Simulation summary

rev-vdW-DF2 gives adsorbed HCl on silicon-terminated MoSi2(10-11) (hexagonal polymorph) (remark: this method missed its lab check; some starts fell apart, so it may be short-lived) an E_ads (negative if bound) of -0.26 eV.
B2GP-PLYP-D3(BJ)//ωB97X-D3(BJ) gives the gas-phase dissociative ionization e⁻ + Mo(CO)2(CNMe) → Mo(CO)(CNMe) + CO⁺ + 2 e⁻ (CNMe: methyl isocyanide) (remark: not checked against measurements; a ground state's spin is unsure) a thermodynamic threshold (T = 0 K) of 16.81 eV.
r2SCAN predicts that N occupying the oxygen site in amorphous 1:3:2 In-Ga-Zn oxide (O site, d(O–Ga) = 1.82, 1.83 Å and d(O–Zn) = 1.99 Å in the pristine structure, EF = E_CBM, chemical potentials from ½N2 and ½O2) (remark: a learned potential made the glass; not checked against measurements, and a related check on crystals missed; a single hole may be bound too weakly; one site in one model) has an energy required to form the defect in charge state 0 of 4.65 eV.
rev-vdW-DF2//r2SCAN+rVV10 gives the reaction Al(HCOO)2* + F* + HCOOH(g) → Al(HCOO)3* + HF(g) at a top Al atom (originally bonded to 4 F and 2 O) on amorphous AlOF (in a rebuilt form of the surface, 1.39 nm² cell) (remark: not checked against measurements; a state may be metastable; one site of one small amorphous model) a ΔE of ligand uptake of 0.73 eV.